First-principles data

crystal & symmetry & measured & functional & formation energy from the elements [eV atom⁻¹] \\
\hline
double perovskite Ca$_{2}$FeReO$_{6}$ & - & - & DFT-r2SCAN & -2.42 \\
orthorhombic Sc$_{2}$Ti$_{3}$Si$_{4}$ & Pnma, no. 62 & - & DFT-r2SCAN & -0.86 \\
rock-salt ZrN & - & formation enthalpy = -365.3 kJ/mol (298.15 K) & r2SCAN+rVV10 & -2.02 \\
orthorhombic KMg$_{2}$Au$_{3}$ & Cmcm, no. 63 & - & DFT-r2SCAN & -0.45 \\
CsNbSBr4 & C2 & - & HSE06+D3 & -1.27 \\
monoclinic Fe$_{2}$Co$_{2}$Al$_{7}$ & C2/m, no. 12 & - & DFT-r2SCAN & -0.30 \\
face-centered cubic Au & - & - & DFT-r2SCAN & 0.00 \\
rhombohedral PdPt$_{2}$Sb$_{2}$ & R$\bar{3}$m, no. 166 & - & r2SCAN+rVV10 & -0.41 \\
tetragonal CoNb$_{2}$O$_{6}$ & P4$_{2}$/mnm, no. 136 & - & r2SCAN+rVV10 & -2.57 \\
monoclinic Sc$_{5}$ZrN$_{4}$ & Cm, no. 8 & - & DFT-PBEsol & -1.68 \\
monoclinic Ga$_{2}$TeS$_{2}$ & Cc, no. 9 & - & r2SCAN+rVV10 & -0.63 \\
orthorhombic Ti$_{2}$TaC$_{3}$ & Immm, no. 71 & - & DFT-r2SCAN & -0.95 \\
monoclinic Ca$_{2}$V$_{3}$O$_{8}$ & C2/m, no. 12 & - & DFT-r2SCAN & -2.93 \\
MgGa2SiN4 & Pmn21 & - & r2SCAN+rVV10 & -1.05 \\
hexagonal Ho$_{2}$RuIr$_{3}$ & P6$_{3}$/mmc, no. 194 & - & DFT-r2SCAN & -0.80 \\
cubic NiGaSi & F$\bar{4}$3m, no. 216 & - & DFT-r2SCAN & -0.35 \\
monoclinic K$_{2}$Zn$_{2}$Mo$_{3}$O$_{12}$ & P2$_{1}$/c, no. 14 & - & r2SCAN+U & -2.03 \\
orthorhombic K$_{3}$TaSe$_{4}$ & Pnma, no. 62 & - & r2SCAN+rVV10 & -1.32 \\
monoclinic TiWB & C2/m, no. 12 & - & DFT-r2SCAN & -0.55 \\
tetragonal Li$_{2}$NiIn$_{8}$ & P4/mmm, no. 123 & - & DFT-r2SCAN & -0.20 \\
GaSb7(PO4)8 & Cm & - & rev-vdW-DF2 & -1.96 \\
rhombohedral Ni$_{2}$Te$_{4}$Br & R$\bar{3}$m, no. 166 & - & r2SCAN+rVV10 & -0.29 \\
CuCdAlS3 & C2221 & - & DFT-HSE06 & -0.90 \\
cubic LiEu$_{4}$B$_{3}$N$_{6}$ & Im$\bar{3}$m, no. 229 & - & DFT-r2SCAN & -1.28 \\